Compound	System	Method	Local magnetic moment in the atomic spheres of the S at 127.18 fs [Bohr magnetons]
initially clean Mo(110) with 14.3 S atoms added per nm²	recoil ejection of S from the surface, 0.84 nm² slab at 0 K, outermost S with 1 bond to substrate Mo, launched at 6.231 eV along the outward normal, single run	r2SCAN molecular dynamics	1.01